Computed values

| Compound | Symmetry | System | Theory | Remark | Step dipole per period along the edge (positive values lower the work function) [D] |
|---|---|---|---|---|---|
| Rh | Fm-3m | step running along the [001] direction on the (110) facet, no reconstruction, monolayer-high, from the (210) vicinal surface with 4.0 Å wide terraces | DFT (PBEsol) | rough, as it depends on the slab's thickness; such dipoles came out smaller than the few measured ones | -0.006 |
| NTi | Fm-3m | open step along [11-2] on the Ti-terminated (111) surface, step one layer high on the unreconstructed (375) vicinal surface (terrace width 7.4 Å), edge termination lowest in PBEsol energy at midway μ, least-coordinated atom Ti, 3-fold, N-rich by 1 atom per period relative to bulk and terrace stoichiometry | LDA on rescaled PBEsol geometries | such dipoles came out smaller than the few measured ones | 0.805 |
| W | Im-3m | [0-11] step (for a miscut toward (100)) on the (211) surface, no reconstruction, monolayer-high, from the (833) vicinal surface with 10.0 Å wide terraces | r2SCAN+rVV10 on rescaled PBEsol geometries | such dipoles came out smaller than the few measured ones | 0.225 |